{"formula": "VB", "sg": "Pnma", "xc": "HSE06", "DOS near E_F (about ±0.4 eV) [states/eV per atom]": 0.198}
{"formula": "Sr2CaInN", "sg": "P4/mmm", "case": "Hf substituting for Sr, 1 in 12", "xc": "TM", "DOS near E_F (about ±0.4 eV) [states/eV per atom]": 0.724}
{"formula": "GeSiC", "sg": "P1", "case": "neutral Si-on-Ge antisite (site 4 of 4), 48-atom cell", "xc": "HSE06", "DOS near E_F (about ±0.4 eV) [states/eV per atom]": 0.114}
{"formula": "Ru2Co", "sg": "P-3m1", "xc": "r2SCAN+rVV10", "DOS near E_F (about ±0.4 eV) [states/eV per atom]": 1.171, "spin polarization around the Fermi energy [%]": -15.70, "largest atomic spin magnetic moment [Bohr magnetons]": 1.982}
{"formula": "BaIr2Ga5", "sg": "C2/m", "xc": "HSE06", "DOS near E_F (about ±0.4 eV) [states/eV per atom]": 0.358}
{"formula": "Ni5GeAs", "sg": "P4/mmm", "xc": "HSEsol", "DOS near E_F (about ±0.4 eV) [states/eV per atom]": 0.387}
{"formula": "La2Ni3AlGe4", "sg": "P-4m2", "case": "Ga substituting for Ge (site 1 of 3), 25% Ga", "xc": "HISS", "DOS near E_F (about ±0.4 eV) [states/eV per atom]": 0.316}
{"formula": "Y3MnAu5", "sg": "R-3", "xc": "optPBE-vdW", "DOS near E_F (about ±0.4 eV) [states/eV per atom]": 0.632, "spin polarization around the Fermi energy [%]": -11.35, "largest atomic spin magnetic moment [Bohr magnetons]": 3.797}
{"formula": "Hf3Zr3AuSb2", "sg": "P31m", "case": "As_Sb center, 1 out of 6", "xc": "MS0", "DOS near E_F (about ±0.4 eV) [states/eV per atom]": 0.628}
{"formula": "Hf5C3Sn2", "sg": "P-1", "case": "neutral Sn-on-Hf antisite (site 2 of 3), 30-atom cell", "xc": "WC", "DOS near E_F (about ±0.4 eV) [states/eV per atom]": 0.305}
{"formula": "CaScHf2N4", "sg": "Imma", "xc": "r2SCAN+SOC", "DOS near E_F (about ±0.4 eV) [states/eV per atom]": 0.164}
{"formula": "BaOs4Sb12", "sg": "Im-3", "xc": "r2SCAN+SOC", "DOS near E_F (about ±0.4 eV) [states/eV per atom]": 0.592}
{"formula": "Ni2CuAl3", "sg": "P21/m", "case": "neutral Cu vacancy, 24-atom cell", "xc": "WC", "DOS near E_F (about ±0.4 eV) [states/eV per atom]": 0.317}
{"formula": "Mn3Ni", "sg": "Fmmm", "case": "Co_Ni center, 1 out of 8", "xc": "HSE12s", "DOS near E_F (about ±0.4 eV) [states/eV per atom]": 0.222, "spin polarization around the Fermi energy [%]": -15.46, "net μ_spin per cell [Bohr magnetons]": 73.72, "largest atomic spin magnetic moment [Bohr magnetons]": 3.877}
{"formula": "Fe3CoSi4", "sg": "R3", "case": "Cu substituting for Fe, 1 in 12", "xc": "HSE12s", "DOS near E_F (about ±0.4 eV) [states/eV per atom]": 0.147, "spin polarization around the Fermi energy [%]": 23.22, "net μ_spin per cell [Bohr magnetons]": 21, "largest atomic spin magnetic moment [Bohr magnetons]": 2.180}
{"formula": "Ca2Ir2GaSi", "sg": "P4mm", "case": "Mg_Ca center (8-fold site), 1 out of 8", "xc": "HSE06", "DOS near E_F (about ±0.4 eV) [states/eV per atom]": 0.288}
{"formula": "Si4C3Ge", "sg": "Pmn2_1", "xc": "optB88-vdW", "DOS near E_F (about ±0.4 eV) [states/eV per atom]": 0.122}
{"formula": "IrPdCuGa", "sg": "F-43m", "xc": "r2SCAN", "DOS near E_F (about ±0.4 eV) [states/eV per atom]": 0.397}
{"formula": "Ga3Al3P5Sb", "sg": "P3m1", "xc": "PBEsol", "DOS near E_F (about ±0.4 eV) [states/eV per atom]": 0.089}
{"formula": "TiZnGa", "sg": "P-6m2", "case": "neutral Ga_Ti center, calculated in a cell of 36 atoms", "xc": "HSE06", "DOS near E_F (about ±0.4 eV) [states/eV per atom]": 0.319}
{"formula": "Mo3VSe7Te", "sg": "Cm", "xc": "r2SCAN+D3(BJ)-ATM", "DOS near E_F (about ±0.4 eV) [states/eV per atom]": 0.419}
{"formula": "SrLaCoH6", "sg": "F-43m", "xc": "HSE06", "DOS near E_F (about ±0.4 eV) [states/eV per atom]": 0.021, "spin polarization around the Fermi energy [%]": 67.63}
{"formula": "WSi7GeC7", "sg": "Cm", "case": "two widely spaced dopants", "xc": "PBEsol", "DOS near E_F (about ±0.4 eV) [states/eV per atom]": 0.208}
{"formula": "NbRu2Al", "sg": "Fm-3m", "case": "V substituting for Al, 1 in 8", "xc": "PBEsol", "DOS near E_F (about ±0.4 eV) [states/eV per atom]": 0.289, "spin polarization around the Fermi energy [%]": 16.43, "net μ_spin per cell [Bohr magnetons]": 0.912, "largest atomic spin magnetic moment [Bohr magnetons]": 0.658}